Simulation summary

| Compound | Space group | Functional | Result |
|---|---|---|---|
| Ba₂Eu₂Hf₃O₁₀ | I4/mmm, No. 139 | PBE | largest atomic moment 6.58 μB; magnetisation 0.64 T; lead of parallel spins over the best other order 0.0 meV per magnetic atom |
| WMnFe₃Ge₂ | R3m, No. 160 | PBE | largest atomic moment 2.67 μB; magnetisation 0.38 T; size of the spin polarisation at Fermi level 100 %; lead of parallel spins over the best other order 2 meV per magnetic atom |